According to transition-state theory on optB88-vdW//r²SCAN+rVV10, the reaction OH* + Si(nBu)(OH)3 → C4H11O3Si* + H2O (Si(nBu)(OH)3 = butyltrihydroxysilane) on amorphous HfO<sub>2</sub> with 6.7×10¹⁴ OH/cm² (1.19 nm² cell, gas at 10 Pa) (remark: not checked against measurements; one patch of a glass that a learned potential made; with estimated vibrations) has an Arrhenius activation energy of the gaseous product's desorption step, 250 °C of 0.97 eV and a decadic logarithm of the rate constant for release of the gaseous product from the surface in s⁻¹ at 250 °C of 7.1.